First-principles data

Crystal  Case  Theory  Remark  Result
second transition state in the aqueous cleavage of the Si-O bond of Si(NH2)(OH)2-OSiH3 (a cluster model of silicon oxynitride) by HF with H3PO4  3 further explicit waters, etchant at 1 mol/L, its parts already together, associative path; at this point: Si-O breaks and 2 H transfers  ωB97M-V/SMD//B3LYP-D4  -  Si-O Wiberg bond order (bond to the leaving group) 0.20; intrinsic atomic orbital charge on the central Si 1.95 e; intrinsic atomic orbital charge on the leaving O -0.88 e
amorphous indium gallium zinc oxide with an atomic ratio of In:Ga:Zn = 1:3:6  Zn atom (bonded to 3 O at 1.84 to 1.93 Å), defect-free, quenched sample 8  HSE06 on r²SCAN geometries  such values missed their lab check; a learned potential made the glass  quadrupole coupling C_Q of ⁶⁷Zn 53.1 MHz
Ruddlesden-Popper phase Sr5Ti4O13 with 1 Hf substituted for Ti in a cell of 2 formula units  stress-free, space group P1, the ideal Ruddlesden-Popper cell's axes a ≤ b, single domain at 0 K and fixed strain  GGA-PBEsol  the same calculation in r2SCAN+rVV10 missed its lab check; functionals disagree on whether it's polar; seems to include a switch that may be irreversible; the cell is polar, so this may be a frozen ferroelectric's response  permittivity between fields of ±1 MV/cm (along b) 161; polarization induced by 1 MV/cm (along b, in the stiffer sense) 11.58 μC/cm²; energy density stored at 1 MV/cm (along b, in the stiffer sense) 4.54 J/cm³; polarization induced by 1 MV/cm (along b, in the softer sense) 16.77 μC/cm²; energy density stored at 1 MV/cm (along b, in the softer sense) 4.56 J/cm³
InGaZnO4 in a low-density amorphous state at 4.75 g/cm³  hydroxyl's O at interstitial H (charge +1)  r²SCAN with half a core hole  such values missed their lab check; a learned potential made the glass; some sites aren't minima in HSE06; some sites include a lasting rearrangement of the glass  shift of the onset of the O K-edge absorption (relative to the same atom without the defect, mean over 33 sites) 2.19 eV; shift of the onset of the O K-edge absorption (relative to the same atom without the defect, lowest of 33 sites) 1.38 eV; shift of the onset of the O K-edge absorption (relative to the same atom without the defect, highest of 33 sites) 3.21 eV; scatter (1σ) of the shift of the onset of the O K-edge absorption (over 33 sites) 0.44 eV; shift of the onset of the O K-edge absorption (relative to the same atom without the defect, mean over the 4 sites where it's bonded to 1 Ga and 1 Zn) 1.95 eV; shift of the onset of the O K-edge absorption (relative to the same atom without the defect, mean over the 4 sites where it's bonded to 2 In) 2.11 eV